## PdRuAs (F4̄3m, cubic)
r2SCAN+SOC results
density of states within about 0.4 eV of the Fermi level: 0.524 states/eV per atom

## PtAu3, (110) film, about 8 Å thick ({100} on the underlying cubic axes), with Ag for the outermost Au
HSE06 results
theoretical band gap: 0.0 eV

## WV₂TiN₂ (Imm2, orthorhombic), (100) face, 5.9 Å thick film
r2SCAN results
mean distance to the nearest neighbour: 1.942 Å
distance between the film's outermost nuclei: 4.443 Å
shortest distance between two atoms: 1.849 Å

## MoOCl₃ (C2, monoclinic), N_O center, 1 of 6 replaced
vdW-DF-cx results
net spin moment of the cell: 5 μB
largest spin moment on one atom: 0.727 μB

## Ba2HoTaO6 (Fm-3m), (110) surface, 11.9 Å film
HSE06 results
electron affinity: 2.5 eV

## Mo₄W₃Ta (P2/m, monoclinic)
r2SCAN results
elastic Debye temperature: 400.1 K

## Ga₂SeSTe (Cc, monoclinic)
PBEsol results
volume: 27 Å³ per atom

## Ru₃Nb₅ (P4/mmm, tetragonal), neutral Nb_Ru center (site 2 of 2), in the ruthenium-rich limit, using a cell of 32 atoms
vdW-DF3-opt2 results
remark: doubtful: it includes the strain energy of another functional's geometry
formation energy: -0.4 eV

## InMgCsAs₂ (C2/m, monoclinic), (010) face, 4.4 Å thick film
r2SCAN results
surface energy: 0.4 J/m²

## Al₆Au₃Co (P3m1, trigonal), (112̄0) face, 6.3 Å thick film
BEEF-vdW results
work function: 4.8 eV

## LaBa₃S₄ (P2/c, monoclinic)
r2SCAN results
formation energy: -2.4 eV per atom

## Ag₆RbCsTe₂S₂ (Cm, monoclinic)
MACE-MPA-0 (machine-learned potential) results
transverse speed of sound in a polycrystal: 1.167 km/s
elastic Debye temperature: 117.8 K

## Ru (R3̄m, rhombohedral), (112̄0) face, 4.0 Å thick film
HSE06 results
density of states within about 0.2 eV of the Fermi level: 0.785 states/eV per atom

## Pb₂SeTe (Pmmn, orthorhombic), (100) face, 17.7 Å thick film
HSE06 results
electron affinity: 3.8 eV

## InPd₁₂Sb₃ (P4/mmm, tetragonal), Cd_Sb center (site 1 of 2), 1 of 6 replaced
LDA (VWN) results
density of states within about 0.4 eV of the Fermi level: 0.377 states/eV per atom

## TaHf₂Te₆ (C2/m, monoclinic), 2D form, 1-layer slab
BEEF-vdW results
remark: doubtful: it includes the strain energy of another functional's geometry
formation energy: -0.5 eV per atom

## chalcopyrite ZnSiAs₂, Co_Si center, 1 of 10 replaced
B3PW91 results
theoretical gap between filled and empty levels: 0.000 eV
net spin moment of the cell: 1 μB
largest spin moment on one atom: 1.827 μB

## Sn₅Te₇ (P3̄m1, trigonal)
r2SCAN+rVV10 results
lattice constant a: 4.310 Å
lattice constant c: 23.68 Å

## Sc3Ir2Ga4 (C2/m)
vdW-DF-cx results
density of states within about 0.2 eV of the Fermi level: 0.497 states/eV per atom

## AlFe₂ (I4/mmm, tetragonal), (110) face, 10.1 Å thick film
r2SCAN results
surface energy: 2.0 J/m²

## Os₃RuP₂O₁₀ (C2/m, monoclinic)
MACE-MPA-0 (machine-learned potential) results
formation energy: -1.1 eV per atom

## La2PdSb2 (P63mc)
r2SCAN results
remark: doubtful
density of states within about 0.4 eV of the Fermi level: 0.183 states/eV per atom

## Zr3GeN (Cmcm), Hf substituting for Zr (14-fold site), 1 in 18
AM05 results
density of states within about 0.4 eV of the Fermi level: 0.475 states/eV per atom

## ZnCdMgS₃ (P6₃mc, hexagonal), (101̄0) face, 6.9 Å thick film
PBEsol results
electron affinity: 4.1 eV